DFT results

## cubic calcium nitride fluoride (Ca2NF) [No. 227]
PET-MAD-S 1.6 (machine-learned potential) results
lowest q = 0 optical phonon frequency ν_opt (minus sign if imaginary): 121.7 cm⁻¹